DFT results

Formula	System	Method	Remark	²⁷Al principal hyperfine constant Aii (smallest in magnitude) [MHz]	Intermediate-magnitude principal component of A(²⁷Al) [MHz]	Largest-magnitude principal value of the ²⁷Al hyperfine tensor [MHz]
AlN (aluminium nitride)	Mg_{Al}-V_{N} complex, charge +1, spin 1/2, about Cs symmetry, nucleus: Al with 4 N at 1.84 to 1.90 Å, 3.16 Å from the atom with the most spin	DFT-HSE06	the isotropic part lacks core polarization	5.68	5.70	6.77